DFT results

1. H_i in a-In-Zn-O (In:Zn = 1:5), 0 charge state, H–Zn bond lengths 1.73 Å and 1.76 Å, shortest H···O distance 2.44 Å: DFT-r2SCAN (remark: a learned potential made the glass) Bader charge of H -0.26 e
2. O vacancy filled by one H in amorphous InGaZnO4, Ga–H–In bridge in charge state 0, Ga–H 1.70 Å, H–In 1.88 Å, min. H···O separation 2.31 Å: DFT-r2SCAN (remark: a learned potential made the glass) Bader charge of H -0.46 e
3. osmium (P63/mmc, #194), interstitial hydrogen (H_i) diffusion, at the highest-energy transition state for diffusion along [001], H coordinated by 3 Os: DFT-r2SCAN Bader charge of H -0.21 e, Bader volume of H 2.3 Å³
4. niobium carbide (Fm-3m, #225), interstitial hydrogen (H_i), lowest-energy site, H coordinated by 1 C: DFT-r2SCAN Bader charge of H -0.22 e, Bader volume of H 2.7 Å³
5. hydrogen interstitial defect in amorphous In-Ga-Zn oxide of metal composition In:Ga:Zn = 3:1:2, 0 charge state, H–Zn bond lengths 1.68 Å and 1.79 Å, shortest H···O distance 2.58 Å: DFT-r2SCAN (remark: a learned potential made the glass) Bader charge of H -0.31 e
6. an extra H atom in amorphous Pd80Si20, in one cell, at the most stable site, with nearby atoms Pd 1.78, Pd 1.81, Pd 1.85, Pd 1.87 Å away: DFT-r2SCAN (remark: a learned potential made the glass) Bader charge of H -0.08 e, rough partial volume of H 3.7 Å³, largest displacement of a host atom (one of Si) 0.10 Å
7. molybdenum (Im-3m, #229), decohesion at a (100) layer of interstitial hydrogen atoms, hydrogen sheet of 10.07 atoms per nm², i.e. 1 per primitive 1×1 cell, uncharged cell, split between atomic planes separated by 1.58 Å, surface then relaxed with the hydrogen on it: DFT-r2SCAN (remark: r2SCAN probably overstates the clean faces' magnetism) Bader charge of H -0.46 e, shortest H-Mo distance 1.894 Å, height of H above the outermost host atom 1.05 Å
8. silicon carbide (P63mc, #186), H interstitial at the (4,4) quadruple Shockley stacking fault on the (0001) plane, 4H stacking, Zhdanov indices ordered towards the Si face, total charge +1 e: r2SCAN (VASP) (remark: a relaxation didn't converge) Bader charge of H (on the lowest site in or beside the fault) 0.0 e, shortest H-C distance (on the lowest site in or beside the fault) 1.114 Å, Bader charge of H (far from the fault) 0.0 e, shortest H-C distance (far from the fault) 1.114 Å
9. single H substituting for one O in amorphous In–Ga oxide of composition In:Ga = 1:5, Ga-bound H in charge state 0, bond length 1.61 Å, min. H···O separation 2.71 Å: DFT-r2SCAN (remark: a learned potential made the glass) Bader charge of H -0.47 e
10. single H substituting for one O in amorphous Ga–Zn oxide of composition Ga:Zn = 2:1, Ga–H–Zn bridge in charge state 0, Ga–H 1.63 Å, H–Zn 1.87 Å, min. H···O separation 2.77 Å: DFT-r2SCAN (remark: a learned potential made the glass) Bader charge of H -0.45 e
11. aluminum (Fm-3m, #225), hydrogen interstitial at a coherent twin boundary (CTB) lying on (111): r2SCAN (VASP) Bader charge of H (on the lowest site in the fault) -1.2 e, shortest H-Al distance (on the lowest site in the fault) 1.808 Å, Bader charge of H (far from the fault) -1.2 e, shortest H-Al distance (far from the fault) 1.847 Å, relaxation volume (far from the fault) 3.9 Å³
12. O vacancy filled by one H in amorphous Ga2O3, q = 0, d(H–Ga) = 1.71, 1.91, 2.02 Å, shortest d(H–O) = 2.31 Å: DFT-r2SCAN (remark: a learned potential made the glass) Bader charge of H -0.49 e
13. O vacancy occupied by a single H atom in amorphous In-Ga-Zn-O (In:Ga:Zn = 3:2:1), Zn–H–In bridge in charge state 0, Zn–H 1.74 Å, H–In 1.94 Å, min. H···O separation 2.72 Å: DFT-r2SCAN (remark: a learned potential made the glass) Bader charge of H -0.44 e
14. zinc sulfide (F-43m, #216), H in an interstitial site at the intrinsic (111) stacking fault, in the q = +1 charge state: DFT-r2SCAN Bader charge of H (on the lowest site in the fault) -0.03 e, distance from H to its nearest atom (on the lowest site in the fault) 1.343 Å, Bader charge of H (far from the fault) -0.05 e, distance from H to its nearest atom (far from the fault) 1.343 Å
15. O vacancy occupied by a single H atom in amorphous In-Ga-Zn-O (In:Ga:Zn = 1:3:6), Ga–H–Zn bridge in charge state 0, Ga–H 1.64 Å, H–Zn 1.78 Å, min. H···O separation 2.44 Å: DFT-r2SCAN (remark: a learned potential made the glass) Bader charge of H -0.43 e
16. trinickel silicide (Pm-3m, #221), H bound to the Si vacancy, hydrogen with 3 Ni in its first coordination shell: DFT-r2SCAN Bader charge of H -0.17 e, Bader volume of H 3.8 Å³
17. niobium (Im-3m, #229), interstitial hydrogen (H_i) diffusion, rate-limiting transition state for 3D diffusion, H adjacent to 5 Nb: DFT-r2SCAN Bader charge of H -0.66 e, Bader volume of H 4.5 Å³
18. tantalum hemicarbide (P-3m1, #164), interstitial hydrogen (H_i), additional low-energy H_i geometry, neighbours Ta ×6 and C ×2, nearest pristine-lattice Ta site at 2.17 Å: DFT-r2SCAN Bader charge of H -0.61 e, Bader volume of H 4.6 Å³
19. H_i in a-In-Zn-O (In:Zn = 1:3), 0 charge state, H–Zn bond lengths 1.63 Å and 1.70 Å, shortest H···O distance 2.42 Å: DFT-r2SCAN (remark: a learned potential made the glass) Bader charge of H -0.31 e
20. purple plague (Fm-3m, #225), interstitial hydrogen (H_i) diffusion, highest-energy TS for 3D migration, H coordination: 2 Al + 2 Au: DFT-r2SCAN Bader charge of H -0.61 e, Bader volume of H 6.5 Å³
21. copper (Fm-3m, #225), H in an interstitial site at the intrinsic (111) stacking fault: DFT-r2SCAN Bader charge of H (on the lowest site in the fault) -0.28 e, distance from H to its nearest atom (on the lowest site in the fault) 1.83 Å, Bader charge of H (far from the fault) -0.28 e, distance from H to its nearest atom (far from the fault) 1.827 Å, relaxation volume (far from the fault) 2.8 Å³
22. O vacancy occupied by a single H atom in amorphous In-Ga-Zn-O (In:Ga:Zn = 2:1:1), 0 charge state, H–In bond lengths 1.78 Å and 2.12 Å, shortest H···O distance 2.61 Å: DFT-r2SCAN (remark: a learned potential made the glass) Bader charge of H -0.44 e
23. Ni2Al3 (P-3m1), interstitial H, most stable site, H next to 1 Ni and 1 Al: DFT-r2SCAN Bader charge of H -0.69 e, Bader volume of H 6.2 Å³
24. titanium disilicide (Fddd, #70), interstitial hydrogen (H_i), additional low-energy H_i geometry, neighbours Si ×2 and Ti ×2, nearest pristine-lattice Si site at 1.50 Å: DFT-r2SCAN Bader charge of H -0.73 e, Bader volume of H 4.7 Å³
25. iridium monosilicide (Pnma, #62), H bound to the Ir vacancy, 1 Ir and 1 Si around the hydrogen atom: DFT-r2SCAN Bader charge of H -0.21 e, Bader volume of H 4.9 Å³
26. O vacancy occupied by a single H atom in amorphous In-Ga-Zn-O (In:Ga:Zn = 1:3:2), 0 charge state, H coordinated to two In (1.73, 2.03 Å) and one Ga (2.16 Å), nearest O 2.41 Å from H: DFT-r2SCAN (remark: a learned potential made the glass) Bader charge of H -0.45 e
27. silicon nitride (P63/m, #176), decohesion at a (10-10) layer of interstitial hydrogen atoms, β-Si3N4-type structure, 9.06 H per nm² or 2 per primitive cell of the plane, neutral cell, cut between atomic planes 1.24 Å apart, with Si outermost on both sides, with H in the crystal before cleaving: DFT-r2SCAN Bader charge of H (the lower of its 2 distinct values) -0.70 e, Bader charge of H (the higher of its 2 distinct values) 0.43 e, shortest H-N distance 1.009 Å, expansion normal to the sheet 0.47 Å, shortest H-Si distance 1.436 Å
28. indium nitride (P63mc, #186), H_i at the (10-10) IDB*, in the q = +1 charge state: DFT-r2SCAN Bader charge of H (on the lowest site in the fault) 0.27 e, distance from H to its nearest atom (on the lowest site in the fault) 1.022 Å, Bader charge of H (far from the fault) 0.24 e, distance from H to its nearest atom (far from the fault) 1.017 Å
29. titanium nitride (Fm-3m, #225), interstitial hydrogen (H_i), competing low-energy geometry, H–N coordination number 1, d(H–nearest ideal N site) = 1.00 Å: DFT-r2SCAN Bader charge of H 0.22 e, Bader volume of H 1.9 Å³
30. single H substituting for one O in amorphous Ga–Zn oxide of composition Ga:Zn = 1:2, Ga–H–Zn bridge in charge state 0, Ga–H 1.62 Å, H–Zn 1.82 Å, min. H···O separation 2.81 Å: DFT-r2SCAN (remark: a learned potential made the glass) Bader charge of H -0.44 e
31. single H substituting for one O in amorphous In–Ga oxide of composition In:Ga = 2:1, 0 charge state, H coordinated to one Ga (1.83 Å) and two In (2.03, 2.43 Å), nearest O 2.47 Å from H: DFT-r2SCAN (remark: a learned potential made the glass) Bader charge of H -0.51 e
32. interstitial H in amorphous In-Ga-Zn oxide (In:Ga:Zn = 1:2:1), charge 0, with H bonded to Zn at 1.70 Å, and 2.33 Å from the nearest O: DFT-r2SCAN (remark: a learned potential made the glass) Bader charge of H -0.08 e